Computed values

SrV<sub>6</sub>O<sub>11</sub> [P2<sub>1</sub>/m, #11]; r2SCAN+U; electron density of states mass: 3.4 m_e; effective density of conduction states at 300 K: 1.6e+20 per cm³; distance to the next conduction band of its spin: 0.00 eV; distance to the conduction bottom of the other spin: 0.73 eV; hole mass: 4.4 m_e; hole density of states mass: 3.0 m_e